- LaCu2ScO2Se2 (P4mm): r2SCAN total (electronic + ionic) dielectric constant 38.2
- Co1 Fe8 O16 Zn3 (P-4m2, #115): r²SCAN+U and HSE06 total (electronic + ionic) dielectric constant 15.3
- Bi1 In2 O8 Sb1 (Cmmm, #65): r2SCAN total (electronic + ionic) dielectric constant 13.4
- Cr4 Ni1 S8 Zn1 (F-43m, #216): r²SCAN and HSE06 total (electronic + ionic) dielectric constant 11.4
- Ca1 N2 Sn1 (R-3m, #166): r2SCAN total (electronic + ionic) dielectric constant 20.9
- ordered MgSn0.5Si0.5As2 (I-4, #82): r²SCAN and r²SCAN+rVV10 total (electronic + ionic) dielectric constant 11.5
- BaCaTe2 (R-3m): r²SCAN and r²SCAN+rVV10 total (electronic + ionic) dielectric constant 11.3
- ordered Mg0.125Zn0.875O (P3m1, #156): r2SCAN total (electronic + ionic) dielectric constant 8.5
- Sr3Mn2O6 (I4/mmm): r²SCAN+U and HSE06 total (electronic + ionic) dielectric constant 16.0
- Bi2S3 (C2/m): r²SCAN and r²SCAN+rVV10 total (electronic + ionic) dielectric constant 47.6; vs measured: Bi2S3 (Pnma): static permittivity 100 (single crystal)
- O9 Rh2 Se3 (P63/m, #176): r2SCAN total (electronic + ionic) dielectric constant 8.3
- O6 Sr2 Ta1 Tm1 (P21/c, #14): r2SCAN total (electronic + ionic) dielectric constant 26.2
- Fe1 O8 P2 Te1 (P-1, #2): r²SCAN+U and HSE06 total (electronic + ionic) dielectric constant 8.6
- K1 O8 P2 Sb1 (R-3, #148): r2SCAN total (electronic + ionic) dielectric constant 7.2
- As1 Cr1 O6 V1 (P42nm, #102): r²SCAN+U and HSE06 total (electronic + ionic) dielectric constant 20.6
- Cr4 Ga1 Ni1 S8 (F-43m, #216): r²SCAN and PBEsol+U total (electronic + ionic) dielectric constant 12.8
- Ba1 Mg1 N3 Ta1 (Cmcm, #63): r2SCAN total (electronic + ionic) dielectric constant 25.4
- MnGeN2 (Pna21): r²SCAN and HSE06 total (electronic + ionic) dielectric constant 10.1
- hexagonal antiperovskite Ba3SbN (P63/mmc): r²SCAN and r²SCAN+rVV10 total (electronic + ionic) dielectric constant 32.5
- Rb2KScF6 (I4/m): r2SCAN total (electronic + ionic) dielectric constant 7.8
- Mn3 O8 Zn2 (P63mc, #186): r²SCAN+U and HSE06 total (electronic + ionic) dielectric constant 13.8
- tetragonal cuprous sulfide: r2SCAN total (electronic + ionic) dielectric constant 14.3; vs measured: Cu2S (chalcocite, P21/c): static permittivity 17.14 (298 K, real part at 0.915 GHz, lossy mineral sample, open-ended coaxial line)
- O8 Se3 Sr2 (P-1, #2): r2SCAN total (electronic + ionic) dielectric constant 8.1
- As1 Mg3 N1 (P4/mbm, #127): r2SCAN total (electronic + ionic) dielectric constant 29.2
- Pd1 Se3 Sn1 (C2/m, #12): r²SCAN and r²SCAN+rVV10 total (electronic + ionic) dielectric constant 10.9
- Li1 O4 Rb2 V1 (Cmc21, #36): r2SCAN total (electronic + ionic) dielectric constant 7.4
- ordered CuGa0.5Al0.5S2 (I-4, #82): r2SCAN total (electronic + ionic) dielectric constant 8.8
- Cl1 Eu2 H3 (P-3m1, #164): PBEsol+U total (electronic + ionic) dielectric constant 13.4
- ZnAlPS (R3m): r2SCAN total (electronic + ionic) dielectric constant 9.2
- copper zinc silicon selenide (I-4, #82): r2SCAN total (electronic + ionic) dielectric constant 10.5
- O12 W1 Y6 (R-3, #148): r2SCAN total (electronic + ionic) dielectric constant 22.5
- Ge1 Pt1 Zr1 (F-43m, #216): r2SCAN total (electronic + ionic) dielectric constant 19.5